Calculated properties

| Crystal | Space group | Case | Method | Remark | Result | measured |
|---|---|---|---|---|---|---|
| C$_{6}$H$_{12}$N$_{2}$PdS$_{4}$ | P$\bar{1}$, No. 2 | under 1.5 GPa | DD-r2SCANH | - | calculated smallest direct gap 4.461 eV | - |
| Sr$_{2}$ZnO$_{3}$ | P$\bar{3}$m1, No. 164 | - | sX-LDA | - | calculated smallest direct gap 4.389 eV | - |
| K$_{2}$AuCuTe$_{2}$ | C2/m, No. 12 | - | HSE06 | - | calculated smallest direct gap 2.198 eV; median energy of the optical transitions 4.824 eV | - |
| O1-NiO2 | P-3m1 | -1.5% uniaxial strain along [0001] | HSE06+D3 | - | calculated smallest direct gap 2.793 eV | - |
| ZnS | P3m1 | - | r²SCAN | - | calculated smallest direct gap 2.738 eV | ZnS (β, F-43m): band gap 3.6 eV (0 K) |
| Si3As4 | P-43m | -4.5% uniaxial strain along [111] | PBEsol | doubtful: the gap is so narrow that the bands may be crossed or inverted | calculated smallest direct gap 0.232 eV | - |
| SnSiN$_{2}$ | Ima2, No. 46 | under 5 GPa | HSE06 | - | calculated smallest direct gap 2.053 eV | - |
| PbF$_{4}$ | C2/c, No. 15 | - | r2SCANh | - | calculated smallest direct gap 3.059 eV | - |
| MgAg$_{2}$SiSSe$_{3}$ | Cm, No. 8 | - | PBEsol0 | - | calculated smallest direct gap 2.544 eV | - |
| CaIn2Te4 | I422 | -4.5% biaxial strain in the (001) plane, other dimensions held | HSEsol | - | calculated smallest direct gap 1.472 eV | - |
| Zn$_{2}$Sb$_{2}$O$_{7}$ | C2/m, No. 12 | -1.2% uniaxial strain parallel to [001] | QSGW | - | calculated smallest direct gap 5.292 eV | - |
| BaPbZn$_{2}$O$_{2}$S$_{2}$ | P3m1, No. 156 | - | HSE06 | - | calculated smallest direct gap 3.365 eV | - |
| Zr$_{6}$MoWN$_{12}$ | Cm, No. 8 | - | r²SCAN | - | calculated smallest direct gap 2.155 eV | - |
| BaBi$_{2}$Al$_{2}$O$_{7}$ | R32, No. 155 | -1% uniaxial strain parallel to [0001] | HSE06 | - | calculated smallest direct gap 4.761 eV; energy relative to the unstrained cell 0.541 meV/atom; uniaxial stress, positive in tension -0.770 GPa | - |
| Sc2TaNbO8 | Pnc2 | at 4 GPa | HSE06 | - | calculated smallest direct gap 4.681 eV | - |
| C$_{22}$H$_{18}$Cl$_{2}$N$_{2}$Pd | P$\bar{1}$, No. 2 | - | rVV10 | - | calculated smallest direct gap 2.304 eV | - |
| Cd$_{2}$Zn$_{2}$STe$_{3}$ | R3m, No. 160 | - | HSE06 | - | calculated smallest direct gap 0.944 eV; shear modulus (Hill average) 17.16 GPa; Young's modulus (Hill average) 45.70 GPa; elastic constant C11 66.40 GPa; elastic constant C12 34.08 GPa; elastic constant C13 29.98 GPa | - |
| In3Al2P3As2 | R3m | - | SCAN | - | calculated smallest direct gap 1.021 eV | - |
| Al3As2Sb | P31m | - | r²SCAN | - | calculated smallest direct gap 1.324 eV | - |
| GaAlPAs | Pmm2, No. 25 | under 3 GPa | evGW0@r2SCAN | - | calculated smallest direct gap 2.172 eV | - |
| Cd$_{4}$HgS$_{4}$Te | Cm, No. 8 | - | HSE06 | - | calculated smallest direct gap 1.000 eV | - |
| LiH$_{3}$O$_{2}$ | C2/m, No. 12 | - | rev-vdW-DF2 | - | calculated smallest direct gap 4.986 eV | - |
| C$_{6}$H$_{10}$N$_{2}$O$_{4}$ | Ibam, No. 72 | under 8 GPa | DD-r2SCANH | - | calculated smallest direct gap 3.220 eV | - |
| Cd4Zn2S3Te3 | Cm | +0.5% biaxial strain in the (001) plane | HSE06 | - | calculated smallest direct gap 1.020 eV; energy relative to the unstrained cell 0.269 meV/atom; mean in-plane stress, positive in tension 0.477 GPa | - |